{"formula": "monoclinic ordered Ga0.25Al0.75N", "sg": "Pm", "xc": "GGA-PBEsol", "formation energy per atom [eV per atom]": -1.3}
{"formula": "InGaAlP3", "sg": "P3m1", "xc": "PET-OMat-S (machine-learned potential)", "C44 [GPa]": 35.30}
{"formula": "rhombohedral KBiO2 (potassium bismuth oxide)", "sg": "R-3m", "case": "at a pressure of 2.5 GPa", "xc": "HSE06@PBE", "theoretical VBM–CBM gap [eV]": 1.9}
{"formula": "rhombohedral ordered Ge0.125Si0.875C", "sg": "R3m", "case": "ε_[0001] = -3%, uniaxial", "xc": "PET-OMat-S+D3(BJ) (machine-learned potential)", "strain energy [meV per atom]": 16.20, "axial stress under uniaxial loading (tensile positive) [GPa]": -16.46}
{"formula": "monoclinic GeSi2", "sg": "C2/c", "case": "(001) in-plane biaxial strain of -3.6%", "xc": "DFT-LDA", "mean atomic volume [A^3/atom]": 19}
{"formula": "Rh2S3", "sg": "R-3c", "case": "at 1.5 GPa", "xc": "MACE-MPA-0 (machine-learned potential)", "lowest zone-center optical phonon frequency (negative if imaginary) [cm⁻¹]": 94.91}
{"formula": "CdI2 (cadmium iodide)", "case": "freestanding sheet", "xc": "GGA-PBEsol", "lowest zone-center optical phonon frequency (negative if imaginary) [cm⁻¹]": 53.26}
{"formula": "tetragonal NiPb3P4 (nickel lead phosphide)", "sg": "I-42m", "case": "at a pressure of 4 GPa", "xc": "GGA-PBE", "lattice parameter a [Å]": 5.791, "unit cell dimension c [Å]": 11.67, "calculated density [g cm⁻³]": 6.827, "average distance from each atom to its closest neighbor [Å]": 2.341}
{"formula": "tetragonal Ru-Co-Pt-Al compound Ru2Co2PtAl5", "sg": "P4mm", "case": "ε_[001] = +2.4%, uniaxial", "xc": "GGA-PBE", "mean strain normal to the load axis [%]": -0.722}
{"formula": "Pt12ZnAl3", "sg": "P4/mmm", "xc": "PET-OMat-S (machine-learned potential)", "formation energy per atom [eV per atom]": -0.6}
{"formula": "hexagonal Sc2O3 (scandium oxide)", "sg": "P6/mmm", "xc": "HSE", "theoretical VBM–CBM gap [eV]": 3.0, "measured": "Sc2O3 (Ia-3): band gap = 5.7 eV"}
{"formula": "monoclinic NaSbSe2", "sg": "P2/c", "xc": "HSE06@PBE", "theoretical minimum vertical band gap [eV]": 1.280, "measured": "NaSbSe2 (Fm-3m): band gap = 1.3 eV (298 K, approximate)"}